Computed values

crystal  space group  system  method  remark  result
ordered Sn0.4Ge0.6Se0.4Te0.6  R3m  -  r2SCAN  -  calculated widest gap near the Fermi level 0.302 eV; calculated gap between filled and empty levels 0.302 eV
CaFe2Si2 (calcium iron silicide)  I4/mmm  aluminum-on-silicon substitution, 1 of 10 replaced  r2SCAN  -  lattice constant a 3.846 Å; lattice constant c 10.62 Å; mean distance from the doped site to its 4 nearest neighbours 2.437 Å; change in volume per atom 0.703 %
ScIrCoIn  F-43m  neutral In-on-Sc antisite, 32-atom cell  PBEsol  -  density of states within about 0.4 eV of the Fermi level 0.499 states/eV per atom
La3Pt4Ge2 (lanthanum platinum germanide)  C2/m  (110) facet, 8.0 Å slab  r²SCAN+SOC  -  work function 3.35 eV
TlBr2I  P63/mmc  sulfur-on-iodine substitution, 1 of 8 replaced  HSE06  -  net spin moment of the cell 1 μB; largest spin moment on one atom 0.491 μB
In4GaAs3Sb2  Cm  (010) surface, 4.4 Å film  r2SCAN  -  mean distance to the nearest neighbour 2.570 Å; distance between the film's outermost nuclei 3.368 Å; shortest distance between two atoms 2.393 Å
Ti12AgZn3 intermetallic  P4/mmm  -  PBEsol  -  density of states within about 0.4 eV of the Fermi level 1.295 states/eV per atom
UReB4  Cmmm  (010) surface, 13.9 Å film  HSE06  doubtful: it includes the strain energy of another functional's geometry  surface energy 2.95 J/m2
PbCd3Se2Te2  Cm  -  r2SCAN  -  lattice constant a 16.31 Å; lattice constant b 4.480 Å; lattice constant c 7.680 Å
Hf2NbVN4 (hafnium niobium vanadium nitride)  Cm  (010) facet, 4.7 Å slab  optPBE-vdW  doubtful: it includes the strain energy of another functional's geometry  surface energy 2.73 J/m2
In4As3Sb  P1  Ge substituting for Sb, 1 in 4  PET-MAD-S 1.6 (machine-learned potential)  -  substitution energy 0.89 eV
La5YSb6 (lanthanum yttrium antimonide)  C2/m  -  PBEsol  -  bulk modulus 58 GPa
CaMg2Zn9 intermetallic  C2/m  (100) facet, 8.5 Å slab  PET-MAD-S 1.6 (machine-learned potential)  -  surface energy 1.08 J/m2
Cd2Zn2Se3Te  R3m  -  r2SCAN  -  calculated band gap 0.90 eV
wakefieldite (YVO4)  -  selenium-on-vanadium substitution, 1 of 6 replaced  HSE06  doubtful: it includes the strain energy of another functional's geometry  substitution energy 8.50 eV
Fe4Co3 intermetallic  R-3m  -  LDA  -  density of states within about 0.2 eV of the Fermi level 0.837 states/eV per atom; spin polarisation near the Fermi level -60.50 %; largest spin moment on one atom 2.631 μB